Compound, System, Functional, Remark, Result
polar orthorhombic HfO2 (space group 29) with cation-site Ba at 3.12% and compensating O vacancies on 1.56% of the O sublattice, "(001) film, equibiaxial strain 0%, one SQS realization, cell contents Hf31BaO63", r²SCAN+rVV10, -, mean BEC of Ba 2.86 e; mean BEC of Hf 5.18 e; mean BEC of O -2.60 e
"Hf0.5Zr0.5O2 in the tetragonal P42/nmc structure with Ba replacing 3.12% of the cations, charge-balanced by vacancies on 1.56% of the O sites", "epitaxially strained to the (111) plane of the polar phase at -1% biaxial strain, in its own lowest-energy orientation, single Zr16Hf15BaO63 SQS", r²SCAN+rVV10, "the tetragonal cell is distorted, and is tetragonal only on average", mean BEC of Ba 2.79 e; mean BEC of Hf 5.25 e; mean BEC of Zr 5.39 e; mean BEC of O -2.66 e
polar orthorhombic ZrO2 (space group 29) with cation-site Ba at 3.12% and compensating O vacancies on 1.56% of the O sublattice, "(111) film, equibiaxial strain +3%, one SQS realization, cell contents Zr31BaO63", r²SCAN+rVV10, -, mean BEC of Ba 2.83 e; mean BEC of Zr 5.35 e; mean BEC of O -2.68 e
monoclinic P21/c HfO2 with 6.25% cation-site Ba doping and 3.12% of O sites vacant for charge compensation, "zero pressure, one Hf30Ba2O62 SQS", r²SCAN+rVV10, -, mean BEC of Ba 2.85 e; mean BEC of Hf 5.10 e; mean BEC of O -2.56 e